Task: estimate the r2SCAN with HSE06 band edges result for a substitutional titanium impurity at the tantalum site in tetragonal barium yttrium tantalate.
Answer: number of unpaired electrons (q = +1) 0.00, number of unpaired electrons (q = 0) 1, number of unpaired electrons (q = -1) 0.00 and number of unpaired electrons (q = -2) 1

Q: What does r2SCAN with HSE06 band edges give for vanadium on the scandium site in ScVO8Se2 [P2_1/c]?
A: The number of unpaired electrons (q = +2) is 0.00, the number of unpaired electrons (q = +1) is 1, the number of unpaired electrons (q = 0) is 2 and the number of unpaired electrons (q = -1) is 3.

Q: What does r2SCAN with HSE06 band edges give for an oxygen monovacancy in monoclinic lanthanum tantalate (Wyck. 4e, frac. coords [0.16, -0.01, 0.14]) (remark: further charges may be stable)?
A: The number of unpaired electrons (q = +2) is 0.00, the number of unpaired electrons (q = +1) is 1 and the number of unpaired electrons (q = 0) is 0.00.

Task: estimate the r2SCAN with HSE06 band edges result for a substitutional fluorine impurity at the oxygen site in strontium gallate (SrGa2O4) [P2_1/c] (Wyck. 4e, frac. coords [0.19, 0.72, 0.42]).
Answer: number of unpaired electrons (q = +1) 0.00, number of unpaired electrons (q = 0) 1 and number of unpaired electrons (q = -1) 0.00

Q: What does r2SCAN with HSE06 band edges give for a substitutional potassium impurity at the barium site in BaCl2·H2O [Pnma] (remark: further charges may be stable)?
A: The number of unpaired electrons (q = 0) is 1 and the number of unpaired electrons (q = -1) is 0.00.

Q: What does r2SCAN with HSE06 band edges give for a substitutional aluminum impurity at the magnesium site in olivine-type Mg2SiS4 (4a (0, 0, 0)) (remark: further charges may be stable)?
A: The number of unpaired electrons (q = +1) is 0.00 and the number of unpaired electrons (q = 0) is 1.

Task: estimate the r2SCAN with HSE06 band edges result for a germanium self-interstitial in olivine-type calcium orthogermanate (remark: further charges may be stable).
Answer: number of unpaired electrons (q = +4) 0.00, number of unpaired electrons (q = +2) 0.00, number of unpaired electrons (q = +1) 1 and number of unpaired electrons (q = 0) 0.00

Task: estimate the r2SCAN+rVV10 with HSE06 band edges result for Fe on Si's site in SiSeS [P21/c].
Answer: number of unpaired electrons (q = +1) 3, number of unpaired electrons (q = 0) 4, number of unpaired electrons (q = -1) 5 and number of unpaired electrons (q = -2) 4

Task: estimate the r2SCAN with HSE06 band edges result for hydrogen in an interstitial position in TiScSbO6 [P-31c] (remark: further charges may be stable).
Answer: number of unpaired electrons (q = +1) 0.00 and number of unpaired electrons (q = 0) 1

Q: What does r2SCAN+rVV10 with HSE06 band edges give for a substitutional oxygen impurity at the bromine site in Rb3Cs2Br5 [C2/m] (Wyckoff position 4i (0.21, 0, 0.3))?
A: The number of unpaired electrons (q = +2) is 1, the number of unpaired electrons (q = +1) is 0.00, the number of unpaired electrons (q = 0) is 1 and the number of unpaired electrons (q = -1) is 0.00.

Task: estimate the r2SCAN with HSE06 band edges result for copper on the germanium site in Cu2SrGeSe4 [Ama2].
Answer: number of unpaired electrons (q = 0) 1, number of unpaired electrons (q = -1) 2, number of unpaired electrons (q = -2) 1 and number of unpaired electrons (q = -3) 0.00

Task: estimate the r2SCAN with HSE06 band edges result for nitrogen on the indium site in Ga7InN8 [Cm].
Answer: number of unpaired electrons (q = +2) 0.00, number of unpaired electrons (q = +1) 1 and number of unpaired electrons (q = 0) 0.00